Ca5Sb3 (0001) [P63/mcm, no. 193] was studied in PBEsol, where its surface energy equals 0.5 J/m².

Within r2SCAN, Ti8GeSi7 [P-1, no. 2] is found to have a shear modulus of 101.9 GPa and a Young's modulus of 250 GPa.

Within r2SCAN, Sr2NbO4 [I4/mmm, no. 139] is found to have a bulk modulus of 141 GPa.

Within G0W0 from r2SCAN, before the exciton, lithium calcium silicate (Li2CaSiO4) [I-42m, no. 121] is found to have a calculated band gap by G0W0, before the exciton of 8.61 eV.

Within AMSET (on r2SCAN's bands), Hg2CdS3 [Cc, no. 9] is found to have a mobility of electrons in the cell of 918.3 cm²/(V s) and a mobility of holes in the cell of 15.7 cm²/(V s).

Within HSE06, P [C2/m] is found to have a calculated least direct gap of 3.74 eV. As measured, P (black phosphorus, Cmce) has a band gap of 0.3 eV (direct).

Within r2SCAN, Bi2S6O21 [P-1, no. 2] is found to have a density of 4.01 g/cm³, an energy above competing phases of -37 meV/atom and a cohesive energy of 4.19 eV/atom.

Within r2SCAN, Ti6C5 [C2/m, no. 12] is found to have an energy of formation of -1.0 eV per atom.

Within r2SCAN+DMFT at 600 K, paramagnetic, Cs2V4O9 [I-42d, no. 122] is found to have a largest instantaneous local moment along one axis by DMFT of 1.58 μB and a paramagnet's largest lasting local moment along one axis by DMFT of 0.98 μB.

Within G0W0 from r2SCAN, before the exciton, Na8Al6Si6O25 [R3, no. 146] is found to have a calculated band gap by G0W0, before the exciton of 4.68 eV.

Within r2SCAN+rVV10, C4P2F12 [P-1, no. 2] is found to have a density of 2.42 g/cm³, an energy above competing phases of 632 meV/atom and a cohesive energy of 4.23 eV/atom.

Within r2SCAN, Heusler Co2ZrSn [Fm-3m, no. 225] is found to have a largest atomic moment of 1.25 μB, a magnetisation of 0.38 T, a size of the spin polarisation at Fermi level of 100 % and a lead of parallel spins over the best other order of 119 meV per magnetic atom. Experiment gives it a saturation moment per atom of 0.453 μB (Heusler).

Within r2SCAN+rVV10, BaCu3S3 [Pm-3n, no. 223] is found to have a density of 5.28 g/cm³, an energy above competing phases of -20 meV/atom, a cohesive energy of 4.32 eV/atom and a states at Fermi level of 0.29 per eV per atom.

Within HSE06, Ca4OCl6 [P63mc, no. 186] is found to have an energy of formation of -2.7 eV per atom.

Ni5O8 (01-12) [R-3m, no. 166] was studied in r2SCAN+U (remark: may be polar), where its surface energy equals 1.3 J/m².

K6SrBr8 [Fm-3m, no. 225] was studied in r2SCAN, where its volume equals 39 Å³ per atom.